| compound | space group | functional | formation enthalpy [eV/atom] |
|---|---|---|---|
| CsCaCuSe2 | Cmme | r2SCAN | -1.31 |